formula & space group & functional & heat of formation [eV per atom] \\
\hline
lanthanum niobium oxide (La2NbO5) & C2/m & r²SCAN & -3.43 \\